First-principles data

When vacancy-assisted Sc migration in Al₃Ni₂ (P3̄m1) (substitutional on the Al site, paired with an Al vacancy, chemical potentials limited by the elemental phases or spontaneous vacancy formation, competing compounds neglected) is calculated with RPBE on r2SCAN geometries (remark: the same calculation in r2SCAN missed its lab check; an upper bound; diffusion in real samples may be far faster), the activation energy for diffusion including vacancy formation in the nickel-rich limit is 2.35 eV and the activation energy for diffusion including vacancy formation in the aluminum-rich limit is 3.34 eV.

When vacancy-assisted Rh migration in molybdenum monocarbide (MoC) (P6̄m2) (substitutional on the C site, paired with a C vacancy, chemical potentials limited by the elemental phases or spontaneous vacancy formation, competing compounds neglected) is calculated with DFT-r2SCAN (remark: this method missed its lab check; an upper bound; diffusion in real samples may be far faster), the activation energy for diffusion including vacancy formation in the molybdenum-rich limit is 3.58 eV and the activation energy for diffusion including vacancy formation in the carbon-rich limit is 4.01 eV.